- Si(100)-(2×1), with one NH2 and one H on each dimer, and every NH2 on the same side of the row, etch step (*Si)2(*SiH)Si(NH2) + H2O(g) + H2O(g) → (*Si)2(*SiH)Si(OH) + H2O(g) + NH3(g) (H2O replacing NH2, with a second H2O as the proton's relay), 1.18 nm² cell: transition-state theory on HSE06-D3(BJ)//r²SCAN+rVV10 (remark: r2SCAN+rVV10 missed its lab check on barriers) log₁₀ of the surface reaction rate constant k (s⁻¹) from the adsorbed state at 25 °C -4.3, log₁₀ of the surface reaction rate constant k (s⁻¹) from the adsorbed state at 250 °C 1.9, log₁₀ of the surface reaction rate constant k (s⁻¹) from the adsorbed state at 600 °C 5.1